* CdBa3N in P6_3/mmc, element: F: r2SCAN avg. E_bind of interstitial F 5.63 eV/atom, volumetric swelling on fluorine uptake 5.4 %, number of F atoms inserted per formula unit 2, energy of the F-filled structure relative to competing phases 140 meV per atom